Computed values

akimotoite (MgO3Si) [R-3, No. 148], Sb substitutional on Si, 1 of 8 replaced
functional: rVV10
remark: doubtful: it includes the strain energy of another functional's geometry
substitution energy E_sub: 6.20 eV

tetragonal HfIn2 [P4/mmm, No. 123], Sn substitutional on In, 1 of 16 replaced
functional: MACE-MPA-0 (machine-learned potential)
substitution energy E_sub: -0.27 eV

Al6Ge5 [R-3c], As substituting for Ge (6-fold site), 1 in 30
functional: MACE-MPA-0 (machine-learned potential)
substitution energy E_sub: -0.54 eV

cubic AlY2Zn [Fm-3m, No. 225], Mg substitutional on Zn, 1 of 8 replaced
functional: DFT (PBEsol)
substitution energy E_sub: 0.30 eV